HISS gives an O vacancy with added 2 H near the interface of SiO2 on the polar faces of 4H-SiC (in a-SiO2 5.0 Å from interface 1, the Si-face 4H-SiC(0001)/a-SiO2 interface) (remark: one site in one model; shallow levels aren't counted; the passivant doesn't stay bonded at the defect) a stable charge state in the p-type limit (E_F at the top of the 4H-SiC valence band) of 2 e and a stable defect charge in the n-type limit (E_F = E_CBM) of 4H-SiC of 0.00 e.